Compound & Case & Method & Remark & Result \\
\hline
amorphous SiO₂ with 4.1 OH/nm² & reaction O-[C10H23Si]* + Hf(NMe2)4 → O-Hf(NMe2)3* + [C10H23Si]NMe2 (Hf(NMe2)4 = tetrakis(dimethylamido)hafnium) at a full inhibitor layer of (dimethylamino)dimethyl(octyl)silane (bound by SiMe2(nOct)(NMe2) + H* → SiC10H23* + C2H7N; 2.8 per nm²), surface cell area 1.45 nm² & r2SCAN+rVV10 & not checked against measurements; one patch of a glass that a learned potential made; the slab has a lower form & ETS relative to the separated reactants 1.81 eV; transition-state energy relative to the adsorbed state 2.83 eV; reaction energy to the adsorbed products, relative to the separated reactants 0.99 eV; reaction energy from the separated reactants to the separated products 0.57 eV \\
(0001) face of ruthenium with atomic oxygen adsorbed in one of every four hcp hollows (2×2 periodicity) & reaction Ru(EtCp)2 → C14H17Ru* + H* (by C-H scission, with the H going to the surface's O; Ru(EtCp)2 = bis(ethylcyclopentadienyl)ruthenium) at a full inhibitor layer of (dimethylamino)trimethylsilane (bound by SiMe3(NMe2) → SiC3H9* + C2H6N*; 1.1 per nm²), surface cell area 1.76 nm² & r2SCAN+rVV10 & not checked against measurements; from a constrained structure, not a true saddle; the inhibitors move aside, over an unknown barrier & ETS relative to the separated reactants 1.19 eV; transition-state energy relative to the adsorbed state 2.19 eV; change in transition-state energy due to the inhibitor (inhibited − uninhibited, most favorable site on each) 2.00 eV \\
clean (100) surface of TiC & reaction Ru(dmbd)(CO)3 → C9H9O3Ru* + H* (by C-H scission; Ru(dmbd)(CO)3 = tricarbonyl(2,3-dimethylbutadiene)ruthenium), supercell area 1.21 nm², p_gas = 10 Pa & transition-state theory on r2SCAN+rVV10 & this method missed its lab check on sticking probabilities; the product can fall back, so it assumes a further step that takes 1 s; with estimated vibrations & log10 of the net rate per site in s⁻¹ at 150 °C, ignoring competing reactions -9.3; log10 of the net rate per site in s⁻¹ at 250 °C, ignoring competing reactions -7.2; log10 of the net rate per site in s⁻¹ at 350 °C, ignoring competing reactions -6.6; log10 of the net rate per site in s⁻¹ at 450 °C, ignoring competing reactions -7.7 \\
clean Mo(110) surface & Mo(CO)6 adsorbed on a full inhibitor layer of N,N-dimethylaniline (bound by PhNMe2 → C8H10N* + ½ H2; 2.0 per nm²), less one molecule per cell,, supercell area 1.54 nm², p_gas = 10 Pa & transition-state theory on rev-vdW-DF2//r2SCAN+rVV10 & not checked against measurements; the adsorbed molecule has taken so much charge that it has all but reacted; with estimated vibrations & log10(θ) at adsorption-desorption equilibrium for the intact molecule, 250 °C, reactions ignored 0.0 \\
amorphous WO3 with 4.1 OH per nm² (a model of tungsten's native oxide) & reaction O-H* + MoO2Cl2 → O-MoO2Cl* + HCl at a full inhibitor layer of butylphosphonic acid (bound by BuPO3H2 + OH* → PC4H10O3* + H2O; 1.4 per nm²), less one molecule per cell,, 1.46 nm² cell, gas at 10 Pa & transition-state theory on HSE06-D3(BJ)//r2SCAN+rVV10 & not checked against measurements; a lower path may exist; from a constrained structure, not a true saddle; one patch of a glass that a learned potential made; the constraint may raise the top; with estimated vibrations & log10 of the rate constant from the adsorbed state in s⁻¹ at 400 °C 6.8 \\
(0001) surface of β-Si₃N₄ with 6.0 OH and 6.0 NH groups per square nanometre & trimethoxy(propyl)silane adsorbed, supercell area 1.50 nm², p_gas = 10 Pa & transition-state theory on r2SCAN+rVV10 & not checked against measurements; the slab has a lower form & log10(θ) at adsorption-desorption equilibrium for the intact molecule, 250 °C, reactions ignored -6.0 \\
bare W(110) & reaction [C5H7O2]* + Hf(MeCp)2Me2 → Me* + [C5H7O2]Hf(MeCp)2Me* (Hf(MeCp)2Me2 = dimethylbis(methylcyclopentadienyl)hafnium) at a full inhibitor layer of acetylacetone (enol) (bound by Hacac → C5H7O2* + ½ H2; 2.7 per nm²), 1.48 nm² cell, gas at 10 Pa & transition-state theory on r2SCAN+rVV10 & not checked against measurements; a higher saddle may lie on the way; an unconfirmed saddle; with estimated vibrations & log10 of the prefactor of the reaction from the adsorbed state in s⁻¹ at 250 °C 11.3; log10 of the rate constant from the adsorbed state in s⁻¹ at 250 °C -10.3 \\
amorphous HfO2 with 6.7 OH per nm² & reaction HfCl4 → HfCl3* + Cl* at a full inhibitor layer of FC6H4NH2 (bound by FC6H4NH2 + OH* → C6H5NF* + H2O; 3.3 per nm²), less one molecule per cell,, 1.19 nm² cell, gas at 10 Pa & transition-state theory on r2SCAN+rVV10 & not checked against measurements; one patch of a glass that a learned potential made; the product can fall back, so it assumes a further step that takes 1 s; with estimated vibrations & log10 of the net rate per site in s⁻¹ at 150 °C, ignoring competing reactions -10.8; log10 of the net rate per site in s⁻¹ at 250 °C, ignoring competing reactions -8.6; log10 of the net rate per site in s⁻¹ at 350 °C, ignoring competing reactions -7.1 \\
amorphous Al2O3 with 7.2 OH per nm², carrying the product of Mo(MeCp)(CO)2(NO) → Mo(MeCp)(CO)(NO)* + CO & H2 adsorbed, surface cell area 1.11 nm² & HSE06-D3(BJ)//r2SCAN+rVV10 & not checked against measurements; one patch of a glass that a learned potential made; the slab has a lower form & E_ads of the molecule (negative = bound) -0.13 eV \\
bare TiN(100) & reaction [C6H6N]* + ZrCp(NMe2)3 → NMe2* + [C6H6N]Zr(C5H5)(NMe2)2* (ZrCp(NMe2)3 = (cyclopentadienyl)tris(dimethylamido)zirconium) at a full inhibitor layer of aniline (bound by aniline → C6H6N* + ½ H2; 4.5 per nm²), less one molecule per cell,, 1.78 nm² cell & optB88-vdW//r2SCAN+rVV10 & not checked against measurements & ETS relative to the separated reactants 1.24 eV; transition-state energy relative to the adsorbed state 2.28 eV \\
H-terminated Si₀.₅Ge₀.₅(100)-(2×1) (one H per dimer atom) & reaction Si-H* + Si3H8 → Si-SiH(SiH3)2* + H2, surface cell area 1.22 nm² & ωB97M-V//r2SCAN+rVV10 & not checked against measurements; one random arrangement of the alloy & reaction energy to the adsorbed products, relative to the separated reactants -0.58 eV; reaction energy from the separated reactants to the separated products -0.48 eV; E_des of the gaseous product 0.10 eV \\
pristine Si–Co–Si trilayer-terminated CoSi₂(111) & tetrakis(dimethylamido)hafnium adsorbed on a full inhibitor layer of butanethiol (bound by BuSH → C4H9S* + H*; 3.6 per nm²), surface cell area 1.10 nm² & r2SCAN+rVV10 & not checked against measurements & E_ads of the molecule (negative = bound) -0.85 eV \\